First-principles data

crystal; case; theory; remark; result
one Ag atom adsorbed on the Mo(110) slab with an applied equibiaxial tensile strain of 3%; -; r2SCAN+rVV10; not checked against measurements; adatom migration barrier for hopping in the most favorable direction 0.192 eV
O2 on CH3-precovered Ru(0001) (5.9 CH3/nm²); in-plane cell area 1.02 nm²; rev-vdW-DF2; an adsorbed state may be short-lived; "shortest O-Ru distance (adsorbate O, surface Ru) 1.97 Å; O–O bond length in the adsorbate 1.44 Å"